At the DFT-HSE06 level, the SnHgS₂ (100) surface (No. 2) (thickness t = 7.5 Å) (remark: doubtful: it includes the strain energy of another functional's geometry) shows a γ_surf of 0.12 J/m^2.